[r2SCAN with half a core hole] a-In–Ga–Zn–O with cation ratio In:Ga:Zn = 2:1:2, mean spectrum of 8 random O atoms, quenched structure 3, no defects, broadening of 1 eV, energy axis shifted so the ZnO peak matches experiment (remark: such values missed their lab check; a learned potential made the glass): onset of the O K-edge absorption (where the cross-section reaches 0.25 Mb) = 531.80 eV, centroid of the O K-edge absorption (over 528 to 548 eV) = 538.82 eV, peak energy of the O K-edge absorption (the only peak) = 535.9 eV
[rev-vdW-DF2] 5-atom Au cluster on the clean buckled-dimer Si(100)-p(2×2) surface, unreacted adsorbed state (remark: the same calculation in r2SCAN+rVV10 missed its lab check): energy of the heaped or upright form less the flat-lying form = 0.88 eV
[r2SCAN-D4/SMD//B3LYP-D4] reaction of aqueous HF2⁻ with SiH(SiH3)2-Cl (a cluster model of Si after halogen etching) that breaks the Si-Cl bond, 3 extra explicit H2O, [etchant] = 1 M, associative pathway (remark: this method missed its lab check; no saddle was found, so a constrained structure stands in for it): Gibbs energy of the first transition state relative to the separated reactants (Si-F forms and H transfer, 25 °C) = 26.9 kJ/mol, Gibbs energy of the second transition state relative to the separated reactants (Si-Cl breaks, 25 °C) = 32.1 kJ/mol
[HSE06 on r2SCAN geometries] a-InGaZnO4 obtained at a quenching rate of 3 K ps⁻¹, In atom (bonded to 4 O; 3.23 Å from the defect) at interstitial H (charge -1; as H on metal; nearest metals Zn at 1.8 Å, Zn at 2.0 Å, Ga at 2.0 Å, Ga at 2.8 Å and Zn at 3.1 Å) (remark: such values missed their lab check, which had only other elements; a learned potential made the glass; usually not the lowest form at this charge): quadrupole coupling C_Q of ¹¹⁵In = -436 MHz
[transition-state theory on optB88-vdW//r2SCAN+rVV10] bare molybdenum(110), reaction H2 → H* + H*, A = 1.12 nm², P = 10 Pa (remark: r2SCAN+rVV10 missed its lab check on barriers; assumes that the H is carried off): log10 of the net rate per site in s⁻¹, ignoring competing reactions (150 °C) = 5.2, log10 of the net rate per site in s⁻¹, ignoring competing reactions (250 °C) = 5.2, log10 of the net rate per site in s⁻¹, ignoring competing reactions (350 °C) = 5.1, log10 of the net rate per site in s⁻¹, ignoring competing reactions (450 °C) = 5.0
[PBEsol on rescaled r2SCAN geometries] orthorhombic TiSi2 (space group Fddd, #70), free-standing (001) nanofilm (thickness 1.07 nm), slab of 5 atomic planes plus an ordered array of 5.1 fluorine adatoms per nm² on the upper face, indexed with a shortest and c longest (remark: not checked against measurements): adsorption energy per F atom (against ½ F2, negative if bound, without zero-point energy) = -4.44 eV
[LC-ωPBE-D3(BJ)/SMD//B3LYP-D4] aqueous cleavage of the Si-N bond of Si(NH2)3-NHSiH3 (a cluster model of silicon nitride) by water (helped by NH4⁺), 3 extra explicit H2O, [etchant] = 1 M, associative pathway (remark: this method missed its lab check; in ωB97M-V/SMD it lies below a neighboring minimum, so is no barrier from that side): Gibbs energy of the third transition state relative to the separated reactants (H transfer, 25 °C) = -25.3 kJ/mol
[r2SCAN on r2SCAN+rVV10 geometries] bare (-111) surface of monoclinic ZrO2, surface O atom (bonded to 2 Zr, and to W of the adsorbate; 0.1 Å above the adsorbate-free surface's top heavy atom) beside reacted WF6 (split into F5W (on O and Zr) and F (on Zr)), surface coverage 0.75 nm⁻² (remark: other products may be lower): Bader charge of O (ground state) = -1.16 e, Bader charge of O (with the core hole, counting its charge) = -0.74 e
[PBEsol on r2SCAN+rVV10 geometries] isolated slab with 7 metal-atom layers built from bulk antipolar Pbca Hf0.5Zr0.5O2 in the (210) orientation, pristine surface, alternating planes of hafnium and zirconium, indexed using lattice parameters 10.0, 5.2 and 5.1 Å (remark: not checked against measurements): surface energy (mean of both faces) = 1.67 J/m², energy relative to the bulk monoclinic (P21/c) phase = 587.7 meV per cation, energy of the crystal that it was cut from relative to the bulk monoclinic (P21/c) phase = 41.1 meV per cation, magnitude of the difference between its faces' vacuum levels = 0.24 eV
[DFT (r2SCAN)] a-In–Ga–Zn–O with cation ratio In:Ga:Zn = 4:1:1, In atom (bonded to 5 O at 2.04 to 2.23 Å), non-defective cell, melt-quench realization 4 (remark: such values missed their lab check, which had only other elements; a learned potential made the glass): quadrupole coupling C_Q of ¹¹⁵In = -208 MHz, field-gradient asymmetry η = 0.84
[LAK on r2SCAN geometries] a-Ga-Zn-O (cation ratio Ga:Zn = 1:5), O atom (bonded to 1 Ga and 2 Zn; 3.03 Å from the defect) at an O vacancy (charge 0; the missing O was bonded to 4 Zn; nearest metals Zn at 1.6 Å, Zn at 1.7 Å, Zn at 1.7 Å, Zn at 1.9 Å and Zn at 3.7 Å) (remark: such values missed their lab check; a learned potential made the glass): quadrupole coupling C_Q of ¹⁷O = 3.16 MHz
[PBE0-D3(BJ)//ωB97X-D3(BJ)] SnFI⁺ + F + 2e⁻ channel in electron ionization of gaseous SnF2I (remark: not checked against measurements): thermochemical threshold energy at 0 K = 12.11 eV
[PBE0-D3(BJ) on r2SCAN+rVV10 geometries] hydrogenated amorphous silicon carbonitride (SiCN:H) with 39% H (modelled as Si36N22C28H54), one CH4 molecule, at one cell's lowest site, centred 2.88 Å from the nearest atom of the undisturbed glass, closest contact H to H 2.37 Å (remark: not checked against measurements; the glass is a bond-switching model): solution energy (from the free gas, negative if bound) = -0.39 eV
[r2SCAN+rVV10] amorphous TiO2, reaction Ti-O + HF → Ti-F + H-O of one molecule with one Ti-O bond, at one 1.78 Å bond picked for a low transition state, with the attacked Ti bonded to 5 O, and the leaving O to 2 Ti at an angle of 131° to the bond (remark: this method missed its lab check on reaction energies; a learned potential made the glass; other bonds change too; the search is unsure in glasses with a metal; the attacked bond doesn't fully break; the energy may include a settling of the glass): free energy of reaction (each gas at 1 bar, 25 °C) = -0.33 eV, free energy of reaction (each gas at 1 bar, 400 °C) = 0.24 eV, free energy of reaction (each gas at 1 bar, 900 °C) = 0.97 eV
[scalar-relativistic Hartree-Fock] an isolated pair of neutral Rh and Sb atoms, lowest electronic state found, relative to the separate atoms (remark: not checked against measurements): interaction energy (0.8 Å apart) = 645.4 eV, interaction energy (0.9 Å apart) = 407.7 eV, interaction energy (1 Å apart) = 264.3 eV, interaction energy (1.1 Å apart) = 173.6 eV, interaction energy (1.2 Å apart) = 114.4 eV, interaction energy (1.3 Å apart) = 74.63 eV
[LAK on r2SCAN geometries] amorphous In-Ga-Zn oxide (In:Ga:Zn = 5:1:3), In atom (bonded to 5 O; 3.12 Å from the defect) at interstitial H (charge -1; as a hydroxyl; nearest metals Ga at 2.4 Å, Ga at 2.5 Å, In at 2.6 Å, Zn at 3.0 Å and In at 3.1 Å) (remark: such values missed their lab check, which had only other elements; a learned potential made the glass; it may ionize in a larger cell; metals trap two of the electrons, and in HSE06 such forms are almost never as stable as charge +1; includes a lasting rearrangement of the glass): quadrupole coupling C_Q of ¹¹⁵In = -228 MHz
[CCSD(T)//ωB97X-D3(BJ)] gaseous GeH2Me2, name: dimethylgermane (remark: not checked against measurements): vertical ionization energy = 10.80 eV, adiabatic ionization energy = 9.72 eV
[RPBE//rev-vdW-DF2] SiH2Cl2* on Si-terminated Mo5Si3(110) (remark: the same calculation in rev-vdW-DF2 missed its lab check on binding energies): harmonic free energy of adsorption at 10 Pa (200 °C) = 0.76 eV, harmonic free energy of adsorption at 10 Pa (300 °C) = 1.01 eV, harmonic free energy of adsorption at 10 Pa (400 °C) = 1.26 eV
[harmonic transition-state theory on RPBE//rev-vdW-DF2] elementary step AlH(CH3)2Cl* + CoCl* → AlH(CH3)Cl* + Co(CH3)Cl* on Al/Co-terminated CoAl(110) (remark: the program warned about an electronic state; a lower minimum lies just before the saddle; only an estimate, as no saddle converged; further bonds break past the saddle): log10 of the forward rate constant in s⁻¹ (200 °C, per site at unit coverages) = 1.5, log10 of the forward rate constant in s⁻¹ (300 °C, per site at unit coverages) = 3.3, log10 of the forward rate constant in s⁻¹ (400 °C, per site at unit coverages) = 4.5
[r2SCAN+rVV10] pristine TiN(100), reaction [C4H10O3Si]H* + MoO2Cl2 → [C4H10O3Si]MoOCl2(OH)* at a full inhibitor layer of butyltrihydroxysilane (bound by Si(nBu)(OH)3 → SiC4H11O3* + ½ H2; 5.6 per nm²), supercell area of 1.78 nm²: reacting H-O distance at the transition state (shorter of two) = 0.98 Å, reacting H-O distance at the transition state (longer of two) = 1.73 Å, reacting Mo-O distance at the transition state = 2.75 Å
[DFT (r2SCAN)] monoclinic HfO2 (space group P21/c), interstitial Ta, net spin 1 μB at charge -2 and 0 μB at charge -3 (remark: one charge is never the lowest (negative U); one charge would lose its carrier to a band; such values missed their lab check): relaxation energy (charge -2, from the geometry of charge -3) = 0.67 eV, Huang Rhys factor (charge -2, from the geometry of charge -3) = 28, effective phonon energy (charge -2, along the -2/-3 configuration coordinate) = 15 meV, effective phonon energy (charge -3, along the -2/-3 configuration coordinate) = 16 meV
[ωB97M-V//ωB97X-D3(BJ)] gaseous PtMe2(OH), name: hydroxodimethylplatinum (remark: not checked against measurements): adiabatic electron affinity = 2.24 eV
[DFT (r2SCAN)] a-In-Ga-O (cation ratio In:Ga = 3:1), O atom (bonded to 3 In and 1 Ga; 3.06 Å from the defect) at an O vacancy (charge +2; the missing O was bonded to 1 In and 2 Ga; nearest metals Ga at 2.0 Å, Ga at 2.1 Å, In at 2.2 Å, Ga at 3.2 Å and In at 3.2 Å) (remark: such values missed their lab check; a learned potential made the glass): quadrupole coupling C_Q of ¹⁷O = -2.57 MHz, field-gradient asymmetry η = 0.60
[RPBE] Al substituting for Co at the coincidence interface of Si-terminated CoSi2(111) with N-terminated WC-type TaN(0001), 1 solute per 0.86 nm², 7:12 surface unit cell match, twist angle 10.9°, TaN strain -2.2% and -2.2% (remark: the same calculation in r2SCAN missed its lab check; an idealized interface, with no sites tried inside the TaN; a lower structure may exist; the clean interface may be only metastable; the conductor would break within itself first; the fracture surfaces are metastable): Rice-Wang change in the work of separation per solute atom (negative if embrittling) (solute on the CoSi2 fracture surface) = 0.56 eV
[HSE06 ΔSCF on r2SCAN+rVV10 geometries] bare α-Al2O3(0001), O atom (bonded to C, and to Al of the surface; accepting an H bond from O) of intact adsorbed hexafluoroacetylacetone (enol), coverage 0.73 per nm² (remark: not checked against measurements; at best metastable, as a reacted form is lower; a bond of the surface opens): core-level O 1s binding-energy shift (relative to O bonded to C in gaseous Hhfac) = -1.55 eV
[r2SCAN+rVV10] amorphous SiO2 with one OH group to six Si (modelled as Si36O75H6), reaction Si-O + HCl → Si-Cl + H-O of one molecule with one Si-O bond, at one 1.61 Å bond picked for a low transition state, with the attacked Si bonded to 4 O, and the leaving O to 2 Si at an angle of 140° to the bond, at the transition state (remark: the glass is a bond-switching model; the highest of 2 saddles; a higher saddle may lie on the way): Bader charge of the attacked Si = 3.19 e, Bader charge of the leaving O = -1.45 e, Bader charge of the molecule's Cl = -0.75 e, Bader charge of the transferred H = 0.64 e
[B3LYP-D4/C-PCM] intermediate in the aqueous cleavage of the Si-O bond of Si(OH)3-OTi(OH)3 (a cluster model of a silicate of Ti) by HF2⁻, 3 further explicit waters, etchant at 1 mol/L, associative path; at this point: adduct: Si-O distance (bond to the leaving group) = 1.657 Å, Si-F distance (new bond) = 1.755 Å, angle between the new bond and the bond to the leaving group = 91 degrees
[LAK on r2SCAN geometries] heavily Ga-doped Si3Ge (P-4m2) with 3.12% substitution on the Ge sublattice (3.8×10²⁰ cm⁻³), ordered alloy, periodically repeated neutral dopants, lattice constants fixed at the undoped r2SCAN values, no SOC (remark: not checked against measurements): dopant scattering potential for holes (rms matrix element times cell volume, between states 0.49 Å⁻¹ apart and 0.25 eV from the band edge) = 28 eV Å³
[CCSD(T)//ωB97X-D3(BJ)] gas-phase ion-pair formation e⁻ + SiH2(SiMe3) → SiH2⁻ + SiMe3⁺ + e⁻ (remark: not checked against measurements): thermochemical threshold energy at 0 K = 7.72 eV
[r2SCAN+rVV10//rev-vdW-DF2] atomic N adsorbed on Ru(0001) precovered with 1.3 PhEt per nm², 1.59 nm² cell, PhEt: ethylbenzene (remark: the same calculation in rev-vdW-DF2 missed its lab check on clean surfaces; the clean surface's cell may differ in width): change in adsorption energy from the clean surface (positive if weaker) = -0.01 eV
[DFT (r2SCAN)] polar orthorhombic (Pca21) Hf0.5Zr0.5O2 with La on 3.12% of the cation sites, Sc on 3.12% of the cation sites and compensating vacancies on 1.56% of the O sites, stress-free, one quasi-random Hf15Zr15LaScO63 cell, uniform polarization reversal with oxygen crossing the cation planes, through Pbcm (remark: the same calculation in r2SCAN+rVV10 missed its lab check; real films switch at far lower fields): intrinsic coercive field from the path's steepest slope (forward) = 16.9 MV/cm, intrinsic coercive field from the path's steepest slope (backward) = 17.0 MV/cm
[r2SCAN + Boltzmann transport] δ-AuSn (remark: this method missed its lab check): electron mean free path at 295 K, as ρλ over the phonon-limited resistivity (along a) = 9.94 nm, electron mean free path at 295 K, as ρλ over the phonon-limited resistivity (along c) = 8.36 nm, current-weighted electron mean free path at 295 K (along a) = 10.0 nm, current-weighted electron mean free path at 295 K (along c) = 9.65 nm